Computed values

Formula  Space group  System  Functional  Remark  Result
Re₂W₃Ta₂Sc₂  I4/mmm  -  r²SCAN  -  density 14.42 g/cm³; energy above competing phases 38 meV/atom; cohesive energy 7.18 eV/atom; states at Fermi level 0.34 per eV per atom
V₂Al₃AgO₁₀  R3̄m  -  r2SCAN+rVV10  -  formation energy -2.62 eV/atom
Pd₁₆B₃  C2/c  (3 1 0) facet  r²SCAN  on (310), C next to Pd, O to B and Pd  energy of CO2's fragments side by side in r2SCAN -0.97 eV
In₂Rb₂Te₃Se  Fmm2  -  HSE  -  calculated band gap 2.09 eV